DFT results

formula & system & theory & remark & initial-state Zn 1s core-level binding energy shift relative to the Zn average in the defect-free film [eV] & initial-state Zn 1s core-level shift (CLS) from the same atom's binding energy in the pristine structure [eV] \\
\hline
amorphous InGaZnO4 (cooled at 3 K/ps) & Zn atom (neighbours O at 1.96, 1.96, 2.00, 2.14 and 2.34 Å; nearest metal Ga at 2.80 Å; 3.02 Å from the defect) at interstitial H (charge +1; as a hydroxyl; nearest metals Zn at 2.4 Å, In at 2.7 Å, Zn at 2.9 Å, Ga at 3.0 Å and Zn at 3.0 Å) & DFT (r2SCAN) & not checked against measurements; a learned potential made the glass; includes a lasting rearrangement of the glass; without the cell's charged background, about 0.2 eV higher per unit of positive charge; with the core hole its sign may differ & -0.15 & -0.38 \\